Calculated properties

Calculations on barium zirconium hafnium oxide (BaZrHf2O7) [C2] with mBJ yield a calculated smallest direct gap of 5.178 eV.